Computed values

formula  symmetry  method  result
MgHg3  Pm-3m  DFT-r2SCAN  volume 22 Å³/atom
La3Mg  Pm-3m  r2SCAN+rVV10  net moment 0.0 μB/atom
PbBrCl3  C2/m  DFT-HSE06  theoretical least direct gap 3.34 eV
CsBTeS  C2/m  r2SCAN+rVV10  lowest optical vibration at Γ 24 cm⁻¹; highest vibration at Γ, with the longitudinal shift 890 cm⁻¹